Ca1 Sb2 Zn2 [P-3m1, No. 164] (pressure: 1.5 GPa) was studied in r2SCAN, where its change in volume equals -2.800 %.
ordered Ga0.5Al0.5P [P-4m2, No. 115] (pressure: 1.5 GPa) was studied in r2SCAN, where its change in volume equals -1.607 %.
Ga1 N4 Pb2 Ta1 [P4mm, No. 99] (pressure: 9 GPa) was studied in PBEsol, where its change in volume equals -5.906 %.
Within r2SCAN, Si5 W1 Zr4 [R-3m, No. 166] (pressure: 6 GPa) is found to have a change in volume of -4.189 %.
Within PBEsol, AlB2-type titanium diboride (pressure: 8 GPa) is found to have a change in volume of -2.833 %.
Within PBE, NaLiAs2F12 [R-3m] (at 4.5 GPa) is found to have a change in volume of -10.95 %.
Within PBEsol, ordered Cd0.8Hg0.2S0.2Se0.8 [R3m, No. 160] (pressure: 6 GPa) is found to have a change in volume of -8.673 %.
Within PBE, MgTiO3 [I4/mcm] (at 2 GPa) is found to have a change in volume of -1.114 %.